compound; space group; theory; r2SCAN frequency of the lowest optical mode at Γ (negative values denote imaginary frequencies) [cm^-1]; r2SCAN wavenumber of the highest optical mode at Γ excluding the non-analytical term [cm^-1]; softest cell-doubling zone-boundary phonon in r2SCAN (imaginary frequencies given as negative) [cm^-1]; r²SCAN minimum phonon frequency (negative if imaginary, otherwise set to 0) [cm^-1]; r²SCAN maximum phonon frequency ω_max [cm^-1]; first moment of the normalized r2SCAN phonon density of states [cm^-1]
HfSi31; I-43m; r²SCAN, harmonic; 70; 506; 57; 0; 506; 321